substitutional In at a lattice site 0.8 Å below the stepped Ru(10-15) surface by BEEF-vdW on rescaled rev-vdW-DF2 geometries (remark: the same calculation in rev-vdW-DF2 missed its lab check on pure metals) -> substitution energy (In taken from gaseous InH3 minus 3/2 H2, Ru returned to solid Ru) -3.06 eV, segregation energy (from the like site 3.9 Å deep, negative if this site is favored) -1.96 eV
vacant O site near the boundary between non-crystalline HfO<sub>2</sub> and non-crystalline Al<sub>2</sub>O<sub>3</sub>, a-HfO<sub>2</sub> side, 3.0 Å from interface 2, site with 2 Hf nearest neighbors by HSE (remark: one site in one model) -> net spin moment (charge state +2) 0.00 μB, shortest distance across the vacancy, Hf-Hf (charge state +2) 4.46 Å
monoclinic indium gallium zinc oxide (InGaZnO<sub>4</sub>) [P2/m], oxygen–aluminum defect pair (O<sub>i</sub>–Al<sub>Ga</sub>), Ga and Zn ordered in rows, charge +2, C1 symmetry, local vibrational mode: the highest of 5 by RPBE at r2SCAN's lattice (remark: its lab check passed, but had no case like this) -> harmonic wavenumber 850 cm-1
cubic iridium (Ir) [Fm-3m], [010]-oriented step edge on the (100) face, no reconstruction, monolayer-high, from the (501) vicinal surface with 9.6 Å wide terraces by RPBE on rescaled PBEsol geometries (remark: the same calculation in r2SCAN+rVV10 missed its lab check) -> step formation energy per period 400 meV, step formation energy per length 102.8 meV/Å
bare alpha-Al<sub>2</sub>O<sub>3</sub> (0001), Si atom (in SiH3; bonded to 3 H, and to O of the surface) of reacted SiH3Cl (split into SiH3 (on O) and Cl (on Al)), adsorbate coverage of 0.73 per nm² by PBEsol ΔSCF on r2SCAN+rVV10 geometries (remark: its lab check passed, but had no case like this; other products may be lower) -> core-level Si 2p3/2 binding energy (from the vacuum level of the adsorbate-free surface, calibrated to one measured line) 106.37 eV
orthorhombic nickel monosilicide (NiSi) [Pnma], freestanding 0.77-nm-thick (100)-oriented thin film, 12-atomic-layer slab, both surfaces Si-terminated, unrelaxed spacing of 0.87 Å to the subsurface Ni layer, ordered N adlayer (5.4 atoms/nm²) on the top surface, T = 300 K, transport along [010] by PBEsol on rescaled r2SCAN geometries (remark: not checked against measurements; partly reconstructed from the ideal cut) -> ballistic conductance per width 6.09 G₀/nm, ballistic conductance per cross-sectional area 0.616 ×10¹⁵ S/m², ratio to the bulk's ballistic conductance per area 1.07, ratio to the bulk's conductivity (at the same constant relaxation time) 0.738, ratio to the clean film's ballistic conductance (along the same crystal direction) 0.932
amorphous oxide with a metal composition of In:Ga:Zn = 10:1:1, In atom (bonded to 6 O; to 5 O without the defect; 4.00 Å from the defect) at an O vacancy holding one H (charge -1; as H on metal; the missing O was bonded to 3 In; nearest metals In at 2.1 Å, In at 2.2 Å, In at 2.3 Å, In at 2.6 Å and In at 3.6 Å) by LAK on r2SCAN geometries (remark: such values missed their lab check, which had only other elements; a learned potential made the glass; it may ionize in a larger cell; metals trap two of the electrons, and in HSE06 such forms are almost never as stable as charge +1) -> quadrupole coupling C_Q of ¹¹⁵In 234 MHz
surface reaction Al(CH<sub>3</sub>)<sub>2</sub>(ads) + MoCl<sub>4</sub>(ads) → Al(CH<sub>3</sub>)<sub>2</sub>Cl(ads) + MoCl<sub>3</sub>(ads) on Mo(110) by optB88-vdW//rev-vdW-DF2 (remark: the same calculation in rev-vdW-DF2 missed its lab check; close to its periodic image, so may depend on the cell's size; only an estimate, as no saddle converged; the top lies below the separated reactants or products) -> activation barrier from the separately adsorbed reactants 0.22 eV
S at the Σ9 symmetric tilt grain boundary with [1-10] tilt axis and (221) habit plane in fcc Rh, in the boundary plane on an Rh site, 1 solute per 0.87 nm² by r²SCAN (remark: this method missed its lab check) -> segregation energy from a substitutional site in bulk Rh (negative if bound) -1.33 eV
reaction RhCl(a) → Rh(a) + Cl(a) on RhAl(110) with a mixed Al/Rh termination by RPBE//rev-vdW-DF2 -> activation barrier from the adsorbed reactant 0.12 eV
diamond cubic Si [Fd-3m], interstitial Ag, in the lowest form on its migration path by HSE (remark: the same calculation in r2SCAN missed its lab check) -> relaxation volume (charge +1, Fermi level at the valence band top) 14.4 Å³, relaxation volume (charge +1, Fermi level at the conduction band bottom) 11.6 Å³
hydroxylated (-111) surface of monoclinic HfO<sub>2</sub> with 2.3 terminal and 2.3 bridging OH groups per nm², C atom (in C4H11HfN2; bonded to 3 H and N; one of 3 alike) of the adsorbed product of the step O-Hf(NMe2)3* → O-Hf(NMe2)(NMeCH2)* + HNMe2 (earlier: Hf(NMe2)4 binds at O-H and loses NMe2 as HNMe2), adsorbate coverage of 0.76 per nm² by r2SCAN+rVV10 (remark: the product may have lower forms) -> shortest bond length C-H 1.09 Å, longest bond length C-H 1.10 Å, bond length C-N 1.48 Å, height above the adsorbate-free surface's top heavy atom 1.3 Å
Si–O bond cleavage in Si(NH<sub>2</sub>)(OH)<sub>2</sub>-OSiH<sub>3</sub> (silicon oxynitride cluster model) via acid hydrolysis with H<sub>3</sub>O⁺ in water, 3 added explicit waters, c(etchant) = 1 mol/L, along the associative path by PBE0-D3(BJ)/SMD//B3LYP-D4 (remark: this method missed its lab check) -> Gibbs energy of the reactant complex relative to the separated reactants (25 °C) -12.1 kJ/mol, Gibbs energy of the first transition state relative to the separated reactants (Si-O forms, 25 °C) 4.8 kJ/mol, Gibbs energy of the first intermediate relative to the separated reactants (adduct, 25 °C) -6.3 kJ/mol, Gibbs energy of the second intermediate relative to the separated reactants (adduct, 25 °C) 0.4 kJ/mol, Gibbs energy of the third transition state relative to the separated reactants (H transfer, 25 °C) 15.4 kJ/mol, Gibbs energy of the third intermediate relative to the separated reactants (adduct, 25 °C) 11.1 kJ/mol
the reaction CH3CHCH* → CH3CCH* + H* on Mo/N-terminated β-Mo2N(001) by RPBE//rev-vdW-DF2 -> activation barrier from the adsorbed reactant 0.35 eV
Co [P63/mmc], cleavage through a sheet of Nb on Co sites in the (0001) plane, 4.78 Nb per nm² or 1 per 4 primitive cells of the plane, neutral cell, cut between atomic planes 1.98 Å apart by GGA-PBEsol (remark: not checked against measurements) -> relaxed work of separation (both faces together) 4.91 J/m²
one Rh atom on a free-standing octahedral (1T) HfSe<sub>2</sub> monolayer missing one Se atom from its upper face, adsorbed from above by r2SCAN+rVV10 -> Bader charge of Rh -1.03 e, shortest Rh-Hf distance 2.53 Å
OH-terminated α-cristobalite SiO<sub>2</sub>(101) (4.9 single silanols/nm²), etch step (*O)2(*S)SiF + HF(g) + H2O(g) → (*O)(*S)SiF2 + *OH + H2O(g) (HF breaking the Si-O back bond, with H2O as the proton's relay; S in place of one of the site's O neighbours), cell area 1.63 nm² by RPBE//r2SCAN+rVV10 (remark: r2SCAN+rVV10 missed its lab check on barriers; a better way to the gas may need less) -> overall barrier (largest rise from any state to a later one, desorption included) 1.51 eV
gaseous Mo(acac)2⁻, quartet, rearranged, anion of: bis(acetylacetonato)molybdenum by ωB97X-D3(BJ) (remark: a ground state's spin is unsure) -> zero-point energy 6.103 eV
amorphous Ta2O5 with 4.7 OH per nm², reaction O-H* + MoCl5 → O-MoCl4* + HCl at a full inhibitor layer of butanethiol (bound by BuSH + OH* → C4H9S* + H2O; 3.1 per nm²), 1.27 nm² cell by r2SCAN+rVV10 (remark: not checked against measurements; from a constrained structure, not a true saddle; one patch of a glass that a learned potential made; other bonds change too; the reference layer relaxed to a lower form; the slab has a lower form) -> transition-state energy (relative to the separated reactants) -0.51 eV, shift of the transition-state energy by the inhibitor (inhibited less uninhibited surface, each at its best site) 1.63 eV
antipolar orthorhombic Pbca ZrO<sub>2</sub> with cation fractions of 3.12% scandium and 3.12% niobium, cell and ions relaxed to zero stress, single Zr<sub>30</sub>ScNbO<sub>64</sub> SQS cell by DFT-LDA (remark: not checked against measurements) -> shortest edge of the pseudocubic cell 4.978 Å, middle edge of the pseudocubic cell 5.025 Å, longest edge of the pseudocubic cell 5.204 Å
S at the coincidence interface of Cu(111) with C-terminated 3C-SiC(-1-1-1), one solute atom per 0.72 nm², matched at 13:9 surface cells, rotated by 13.9°, SiC strained by -1.4% and -1.4% by GGA-PBEsol (remark: not checked against measurements; an idealized interface, with no sites tried inside the SiC) -> segregation energy from a substitutional site in bulk Cu (negative if bound) (most stable site) -0.97 eV
orthorhombic platinum monosilicide (PtSi) [Pnma], freestanding 0.6-nm-thick (001)-oriented thin film, atomic layers: 8, termination: Si on Pt (both faces), unrelaxed first interlayer spacing: 0.66 Å, temperature: 300 K, current direction: [100] by r²SCAN (remark: not checked against measurements) -> ballistic conductance per width (Fermi level shifted by -0.2 eV) 3.87 G₀/nm, ballistic conductance per width (Fermi level shifted by -0.1 eV) 3.55 G₀/nm, ballistic conductance per width (Fermi level shifted by +0.1 eV) 3.76 G₀/nm, ballistic conductance per width (Fermi level shifted by +0.2 eV) 3.59 G₀/nm
O-adatom-covered ε-TaN(10-11) (N-terminated), A = 1.12 nm² by rev-vdW-DF2 -> work function (0.9 per nm²) 4.43 eV, mean Bader charge per adsorbate (0.9 per nm²) -1.14 e, work function (3.6 per nm²) 4.91 eV, mean Bader charge per adsorbate (3.6 per nm²) -1.13 e, work function (5.4 per nm²) 5.27 eV, mean Bader charge per adsorbate (5.4 per nm²) -1.12 e
dissociative (e,2e) ionization of gas-phase Fe(CO)<sub>4</sub> to CO⁺ and neutral Fe(CO)<sub>3</sub> by B2GP-PLYP-D3(BJ)//ωB97X-D3(BJ) (remark: not checked against measurements; a ground state's spin is unsure; spin-contaminated) -> thermochemical threshold energy at 0 K 15.68 eV